Computed values

| Crystal | Symmetry | Method | Result |
|---|---|---|---|
| Ge2Sn | Imm2 | DFT (r2SCAN) | ρ 5.470 g/cm³; ⟨d<sub>NN</sub>⟩ 2.528 Å; lattice parameter along the a axis 4.225 Å; unit-cell parameter b 12.68 Å; cell parameter along the c axis 5.986 Å; Sn-site bond length averaged over the 4 nearest neighbours 2.642 Å |
| Al4S2SeTe | Fmm2 | DFT (r2SCAN) | ρ 3.148 g/cm³; ⟨d<sub>NN</sub>⟩ 2.489 Å; lattice parameter along the a axis 5.959 Å; unit-cell parameter b 11.12 Å; cell parameter along the c axis 12.05 Å; average distance from the Al site to its first coordination shell 3.009 Å |
| ScNbSn<sub>4</sub> | F222, no. 22 | DFT-PBEsol | ρ 7.968 g/cm³; ⟨d<sub>NN</sub>⟩ 2.909 Å; lattice parameter along the a axis 5.541 Å; unit-cell parameter b 9.425 Å; cell parameter along the c axis 9.781 Å; Sn-site bond length averaged over the 14 nearest neighbours 3.242 Å |
| HfMoTi2O8 | C2/m | DFT-PBEsol | ρ 6.236 g/cm³; ⟨d<sub>NN</sub>⟩ 1.976 Å; lattice parameter along the a axis 9.370 Å; unit-cell parameter b 6.056 Å; cell parameter along the c axis 4.676 Å; β (conventional cell) 90.48 degrees |
| Pb<sub>3</sub>GeO<sub>4</sub> | Cm, no. 8 | rVV10 | ρ 8.533 g/cm³; ⟨d<sub>NN</sub>⟩ 2.148 Å; lattice parameter along the a axis 5.155 Å; unit-cell parameter b 4.984 Å; cell parameter along the c axis 11.49 Å; β (conventional cell) 91.01 degrees |
| Mg10AlBi | C2 | DFT-PBE | ρ 2.890 g/cm³; ⟨d<sub>NN</sub>⟩ 3.109 Å; unit-cell parameter b 5.479 Å; Al-site bond length averaged over the 12 nearest neighbours 3.140 Å |
| SrFe<sub>2</sub>HfO<sub>6</sub> | R32, no. 155 | DFT-PBEsol | ρ 7.434 g/cm³; ⟨d<sub>NN</sub>⟩ 1.984 Å; lattice parameter along the a axis 5.365 Å; cell parameter along the c axis 12.74 Å; Fe-site bond length averaged over the 6 nearest neighbours 1.946 Å |
| Mo<sub>2</sub>Rh<sub>3</sub> | P-3m1, no. 164 | DFT (r2SCAN) | ρ 11.35 g/cm³; ⟨d<sub>NN</sub>⟩ 2.682 Å; lattice parameter along the a axis 2.730 Å; cell parameter along the c axis 22.70 Å; Rh-site bond length averaged over the 12 nearest neighbours 2.712 Å |